ordered Hf0.5Zr0.5O2 (No. 7), C_O-C_O associate, polar orthorhombic phase, Hf and Zr in alternate (001) planes, charge +4, at a 4-fold site of O, C1 symmetry, local vibrational mode: the 4th highest of 4; r²SCAN (remark: its lab check passed, but had no case like this; the structure may be metastable in r2SCAN; may lie within the host's longitudinal optical band); ω_harm 828 cm^-1; ω_harm (both defect ¹²C → ¹³C) 814 cm^-1
migration of F atoms through the bulk molybdenum lattice; PBEsol (remark: the same calculation in r2SCAN missed its lab check); activation energy for diffusion (including any defect formation energy) 0.65 eV
SiO2(101) (α-cristobalite, 4.9 single silanols/nm²), band of the bend of OH bonded to Si (the lower in wavenumber of 2 such; one mode per cell) at the reacting site after the step O-HfI3* + H2S → O-HfI2(SH)* + HI (earlier: HfI4 binds at O-H and loses I as HI), lateral cell size 1.6 nm²; r2SCAN+rVV10 (remark: the product may have lower forms); portion of the band attributable to the stated motion 72 %
reaction Ir(C2H4)2(acac)* → Ir(C2H4)2* + acac* on Ir(211) precovered with 7.7 O per nm², 1.82 nm² cell, acac: acetylacetonate; harmonic transition-state theory on optB88-vdW//rev-vdW-DF2 (remark: the same calculation in rev-vdW-DF2 missed its lab check on clean surfaces' barriers; the barrier may be too high, as the path starts above the reactants' lowest state; only an estimate, as no saddle converged; may be too fast, as any rise to the separated fragments isn't counted); log₁₀ of the forward rate constant kf (s⁻¹) at 200 °C -6.5; log₁₀ of the forward rate constant kf (s⁻¹) at 300 °C -3.1; log₁₀ of the forward rate constant kf (s⁻¹) at 400 °C -0.8; base-10 logarithm of the reaction probability per incident gas molecule at 300 °C, if not blocked by the layer -1.5
interstitial H in amorphous In-Ga-Sn-Zn oxide (In:Ga:Sn:Zn = 2:1:1:2), mean over O sites coordinated by 1 In and 3 Zn; r²SCAN (remark: a learned potential made the glass; not checked against measurements); ΔE_site relative to the average oxygen site (charge +1) -0.24 eV
a-InGaZnO (In:Ga:Zn = 1:1:2), O atom (bonded to 2 In and 2 Zn; 3.19 Å from the defect) at an O vacancy with one H 4.3 Å away (charge -1; as H on metal; the missing O was bonded to 2 In and 2 Zn; the metals nearest to the vacant site are In at 1.7 Å, Zn at 1.9 Å, Zn at 2.0 Å, Zn at 2.6 Å and Zn at 3.3 Å); r²SCAN (remark: not checked against measurements; a learned potential made the glass; it may ionize in a larger cell; metals trap two of the electrons, and in HSE06 such forms are almost never as stable as charge +1; includes a lasting rearrangement of the glass; without the cell's charged background, about 0.2 eV higher per unit of positive charge; with the core hole its sign may differ); initial-state ΔBE(O 1s) vs. the O mean in the defect-free film -0.15 eV; O 1s binding energy shift in the initial-state approximation, relative to the same atom without the defect -0.22 eV
H_i defect in amorphous In-Sc oxide, cation ratio In:Sc = 5:1, q = +1, O–H configuration, O bonds to In/Sc/In of 2.14/2.20/2.42 Å, second-shortest H–O distance 2.0 Å; r²SCAN (remark: a learned potential made the glass; this method's wavenumbers just missed their lab check); O-H stretching mode frequency (harmonic) 3414 cm^-1; d(O–H) 0.981 Å; q_Bader(H) 0.59 e
bare InAs(110), surface As atom (bonded to 3 In, and to W of the adsorbate; 0.4 Å below the adsorbate-free surface's top heavy atom) beside the adsorbed product of the step WF6 → WF5* + F*, coverage 0.64 per nm²; PBEsol ΔSCF on r2SCAN+rVV10 geometries (remark: its lab check passed, but had no case like this; its calibration, in a metal, may not carry over; the product may have lower forms; less sure, as electrons probably drifted into a level that the hole pulls down); As 3d5/2 BE (vs. E_vac of the adsorbate-free surface, one-point calibration to experiment) 45.68 eV
TiN (No. 225), Y diffusion by exchange with a vacancy, at a Ti lattice site with a paired Ti vacancy, rich limits bounded by the pure elements or by spontaneously forming vacancies, no competing compounds included; r²SCAN (remark: this method missed its lab check; diffusion in real samples may be far faster); diffusion activation energy at the equilibrium vacancy concentration under Ti-rich conditions 5.76 eV; diffusion activation energy at the equilibrium vacancy concentration under N-rich conditions 3.55 eV
InGaZnO4 (amorphous, low density, 5.24 g/cm³), O atom (neighbours Zn at 2.07 Å (which has 4 O), Zn at 2.07 Å (4 O), In at 2.09 Å (4 O), In at 2.21 Å (5 O); 2.73 Å from the defect) at an O vacancy (charge +2; the missing O was bonded to 2 In, 1 Ga and 1 Zn; nearest metals Zn at 1.9 Å, Ga at 2.0 Å, In at 2.3 Å, In at 3.1 Å and In at 3.6 Å), 1 eV smearing, energy calibration from the experimental ZnO peak position; r2SCAN with a full core hole (remark: such values missed their lab check; a learned potential made the glass; includes a lasting rearrangement of the glass); photon energy at which the O K-edge absorption cross section first reaches 0.25 Mb 531.37 eV; center of mass of the O K-edge XAS spectrum between 528 and 548 eV 538.63 eV; photon energy of the 1st of 4 absorption maxima at the oxygen K edge 533.6 eV; O K-edge photoabsorption peak location (no. 2 of 4) 540.1 eV; O K-edge absorption peak energy (3rd of 4 peaks) 542.4 eV; position of the 4th of 4 absorption peaks at the O K edge 545.9 eV
bare Cu(110), ordered monolayer of the carboxylic acid C7H6O2 (R-COOH → RCOO* + ½ H2, R = phenyl), 3.19 molecules per nm², 2 per cell; rev-vdW-DF2 (remark: this kind of calculation missed its lab check; such changes were mostly too negative; a thicker slab binds a little more weakly); change in work function after coating (Δφ) -0.54 eV
a-InGaO (In:Ga = 2:1), O atom (bonded to 2 In and 1 Ga; 3.35 Å from the defect) at an O vacancy holding one H (charge +1; as H on metal; the missing O was bonded to 4 In; nearest metals In at 2.2 Å, In at 2.2 Å, In at 2.4 Å, In at 2.6 Å and In at 3.6 Å); LAK on r2SCAN geometries (remark: such values missed their lab check; a learned potential made the glass); electric quadrupole coupling constant C_Q of the O-17 nucleus 5.09 MHz
amorphous SiOCN network in which 11% of the atoms are hydrogen (simulation cell Si40O40N18C10H14), reaction Si-C + H2S → Si-SH + H-C of one molecule with one Si-C bond, one 1.98 Å bond taken as a low-TS, low-product site, its attacked Si bound to 2 O, 1 N and 1 C and its leaving C bound to 2 H and 2 Si at 97°, 109° and 140° to the bond; rev-vdW-DF2 on r2SCAN+rVV10 geometries (remark: barely checked against measurements; the glass is a bond-switching model; probably about 0.2 eV too low, to judge by coupled cluster on molecules; includes a lasting rearrangement of the glass); transition-state energy relative to the gas-phase molecule and pristine glass 1.32 eV
Ti3SiC2 (No. 194), Ir_Ti defect, most stable of the symmetry-inequivalent sites; RPBE on r2SCAN geometries (remark: not checked against measurements); defect formation energy of dissolved Ir, chemical potentials fixed by bulk Ir and bulk Ti 2.11 eV
fluorine incorporated in place of oxygen in an amorphous oxide of In, Ga and Zn in the atomic ratio 2:1:3, at a host O position coordinated by Ga (1.84 Å), Zn (2.00 Å), Ga (2.15 Å) and In (2.18 Å) before substitution; HSE06 (remark: a learned potential made the glass; not checked against measurements; one site in one model); Fermi level, counted upwards from the conduction band minimum, at which the ion takes two electrons and parts into a neutral O vacancy and a distant ion (charge +1) 0.54 eV
RhSi (No. 62), Ir_Si defect, Δμi ≤ 0 and vacancy E_f ≥ 0 as the only bounds on the rich limits, no limits from other compounds; r²SCAN (remark: not checked against measurements; may not be converged with the cell's size); solution energy of Ir under Rh-rich conditions, relative to bulk Ir 2.05 eV; solution energy of Ir under Si-rich conditions, relative to bulk Ir 3.74 eV